When LiGe2 (space group R-3m) (+1% uniaxial strain along [0001]) is calculated with GGA-PBEsol, the electronic density of states near the Fermi level (within about 0.2 eV) is 0.343 states/eV per atom, the average Fermi velocity is 7.511 10⁵ m/s, the strain-induced change in total energy is 0.268 meV atom⁻¹ and the stress along the uniaxial loading direction (positive for tension) is 0.447 GPa. We ran v2-sregTM on La2PO2 (space group #139) and found that its electronic density of states near the Fermi level (within about 0.2 eV) is 0.262 states/eV per atom. When AgRu7 (space group #225) is calculated with revTPSS (remark: doubtful), the electronic density of states near the Fermi level (within about 0.2 eV) is 1.245 states/eV per atom. When Fe5Al3 (space group #65) (+1.5% strain along the [001] axis, no transverse cell relaxation) is calculated with DFT-LDA, the electronic density of states near the Fermi level (within about 0.2 eV) is 0.940 states/eV per atom, the spin polarization around the Fermi energy is -30.87 %, the highest spin moment of any atom is 1.965 μ_B, the strain-induced change in total energy is 3.199 meV atom⁻¹ and the stress along the uniaxial loading direction (positive for tension) is 6.089 GPa. We ran r2SCAN meta-GGA on TiAgGa (space group #194) (biaxial ε_∥ = +0.5%, (0001) plane) and found that its electronic density of states near the Fermi level (within about 0.2 eV) is 0.865 states/eV per atom and its average in-plane stress (tensile positive) is 1.349 GPa. We ran revTPSS on V3Cr3Ge2 (space group #155) (biaxial ε_∥ = +1.6%, (0001) plane) and found that its electronic density of states near the Fermi level (within about 0.2 eV) is 0.514 states/eV per atom. When Co2Pt (space group #164) (biaxial ε_∥ = +2%, (0001) plane) is calculated with PBEsol+SOC, the electronic density of states near the Fermi level (within about 0.2 eV) is 0.952 states/eV per atom, the highest spin moment of any atom is 1.774 μ_B and the largest orbital moment magnitude on any atom is 0.094 μ_B. We ran HSEsol on CaIrPb2 (space group #63) (biaxial ε_∥ = +2%, (001) plane) and found that its electronic density of states near the Fermi level (within about 0.2 eV) is 0.403 states/eV per atom, its strain-induced change in total energy is 5.016 meV atom⁻¹ and its average in-plane stress (tensile positive) is 1.826 GPa. We ran rMGGAC on Pt2NiRu3 (space group #160) and found that its electronic density of states near the Fermi level (within about 0.2 eV) is 1.214 states/eV per atom. We ran vdW-DF3-opt2 on CuAgF2 (space group #51) and found that its electronic density of states near the Fermi level (within about 0.2 eV) is 0.771 states/eV per atom. We ran HSE06 hybrid DFT on SrMg2Cd2 (space group #139) and found that its electronic density of states near the Fermi level (within about 0.2 eV) is 0.520 states/eV per atom, its elastic stiffness constant C11 is 26.61 GPa, its elastic stiffness constant C12 is 38.98 GPa, its elastic stiffness constant C13 is 28.32 GPa, its elastic stiffness constant C33 is 54.54 GPa and its elastic stiffness constant C44 is 23.18 GPa. We ran MS-PBEl on CaAuAs (space group #187) (-2.4% [1-100] uniaxial strain) and found that its electronic density of states near the Fermi level (within about 0.2 eV) is 0.263 states/eV per atom, its average Fermi velocity is 4.818 10⁵ m/s, its strain-induced change in total energy is 4.457 meV atom⁻¹ and its stress along the uniaxial loading direction (positive for tension) is -2.682 GPa.